Computed values

* hcp palladium (space group P63/mmc): MEAM (force field) incompressibility 195 GPa [experiment: Pd (Fm-3m): bulk modulus = 180.8 GPa (300 K)]
* WMoS3Te (space group P3m1): HSE06@PBE calculated minimum direct band gap 1.867 eV
* AlHfN2F (space group P-6m2): PET-MAD-S 1.6 (machine-learned potential) E_form -1.82 eV/atom
* InGaTeSe (space group P2/m), at 1 GPa: DFT (r2SCAN) mean atomic volume 25.3 Å3/atom
* fluorite titanium dioxide: revTPSS calculated band gap 1.18 eV [experiment: TiO2 (anatase, I41/amd): band gap = 3.2 eV]
* HgPbS2 (space group P4/mmm): DFT (PBEsol) stiffness matrix element C13 37.87 GPa, stiffness matrix element C33 126.0 GPa, stiffness matrix element C44 17.37 GPa, VRH Poisson's ratio 0.332, longitudinal sound velocity v_l (polycrystalline) 3.419 km/s, v_t (polycrystal) 1.716 km/s
* sulvanite-type copper tantalum telluride: hybrid DFT (HSE06) calculated band gap 1.76 eV
* Na2PdI6 (space group Fm-3m): DFT (PBE) mean atomic volume 38.3 Å3/atom
* CoPd2Ni3 (space group C2): EAM (force field) (remark: without LO-TO splitting) highest-frequency Γ mode without LO–TO splitting 267 cm^-1
* HfTaC2 (space group P4/mmm), constrained to the TiTaC2 lattice: DFT (r2SCAN) Θ_D (elastic) 646.1 K
* Cd2AsBr (space group P3m1), constrained to the Cd2AsI lattice: PET-OMAD-S+D3(BJ) (machine-learned potential) stiffness matrix element C44 3.77 GPa, VRH Poisson's ratio 0.316, longitudinal sound velocity v_l (polycrystalline) 2.434 km/s, v_t (polycrystal) 1.262 km/s, Θ_D (elastic) 133.7 K
* LaYGa2O6 (space group P4/mmm): PBE0@PBE calculated band gap 5.51 eV
* Sn4Si4Te9S3 (space group P1): rVV10 crystallographic density D_x 4.760 g cm⁻³, average nearest-neighbor distance 2.490 Å, unit-cell edge length a 7.746 Å, b 7.820 Å, c lattice constant 10.89 Å
* TiPdSi2 (space group Pmc21), +2% biaxial strain in the (010) plane: PET-MAD-S 1.6 (machine-learned potential) mean atomic volume 14.9 Å3/atom
* ScF3 (space group Pm-3m): PET-MAD-S 1.6 (machine-learned potential) lowest zone-center optical phonon frequency (negative if imaginary) 136.6 cm^-1
* Al6Sb5As (space group Pm), uniaxial strain ε = +1.5% along [100]: DFT (PBEsol) calculated band gap 0.61 eV
* Hf2Nb3 (space group Fmmm): DFT (PBEsol) mean atomic volume 19.1 Å3/atom
* LiH (space group Fm-3m): DFT (PBEsol) unit-cell edge length a 3.973 Å, crystallographic density D_x 0.842 g cm⁻³, average nearest-neighbor distance 1.986 Å, distance from hydrogen to the closest atom in its first coordination shell 1.986 Å, longest H bond length in the first coordination shell 1.986 Å [experiment: a = 4.09 Å (cF8), density = 0.8 g/cm³ (rock-salt)]
* SrCaH4 (space group Pmn21): DFT (r2SCAN) (remark: doubtful) reciprocal of the direction-averaged inverse hole effective mass 2.387 m0
* ZrSi4C5 (space group P3m1): DFT (PBE) effective mass of electrons 0.50 m0
* SiGe7 (space group P-43m), -1.6% isotropic strain within the (111) plane: DFT-LDA strain energy E_s 6.739 meV/atom, average of the two in-plane principal stresses (tension taken as positive) -3.229 GPa
* Mn2Ga2Ge (space group P-4c2): DFT (PBE) mean atomic volume 15.1 Å3/atom
* K2TaNbO6 (space group R3m), -2.25% isotropic strain within the (0001) plane: hybrid DFT (HSE06) calculated minimum direct band gap 3.496 eV
* Si3C (space group P3m1), pressure: 3 GPa: DFT (PBEsol) unit-cell edge length a 3.315 Å, c lattice constant 17.74 Å, crystallographic density D_x 2.841 g cm⁻³, average nearest-neighbor distance 2.003 Å, distance from silicon to the closest atom in its first coordination shell 1.891 Å, longest Si bond length in the first coordination shell 2.326 Å
* W2Mo (space group Fmmm): rev-vdW-DF2 near-Fermi-level density of states (DOS, window half-width ≈ 0.2 eV) 0.501 states/eV per atom, Fermi velocity averaged over the Fermi surface 7.826 10⁵ m/s
* Cu2InAlO4 (space group P2/m): SevenNet-0+D3(BJ) (machine-learned potential) E_form -1.59 eV/atom
* zinc silicon nitride (space group R-3m): DFT-LDA Θ_D (elastic) 761.0 K
* SnSi5 (space group P3m1): GFN1-xTB (tight binding) VRH shear modulus G 37.29 GPa, polycrystalline Young's modulus (Hill) 96.12 GPa, stiffness matrix element C11 129.5 GPa, stiffness matrix element C12 48.68 GPa, stiffness matrix element C13 43.68 GPa, stiffness matrix element C33 152.9 GPa
* InScAl2Se6 (space group Cm): MACE-MPA-0+D3(BJ) (machine-learned potential) incompressibility 51 GPa
* Ag3Cu2CoSn2 (space group R3m): MACE-MPA-0 (machine-learned potential) lowest zone-center optical phonon frequency (negative if imaginary) 23.84 cm^-1
* Mg10TlPb (space group C2): DFT (PBE) near-Fermi-level density of states (DOS, window half-width ≈ 0.4 eV) 0.422 states/eV per atom
* LaFe2P2 (space group I4/mmm), pressure: 2.5 GPa: rSCAN mean atomic volume 15.6 Å3/atom